{"compound": "LaIBr2", "space_group": "Cmc21", "method": "HSE06+D3(BJ)", "bulk modulus [GPa]": 25}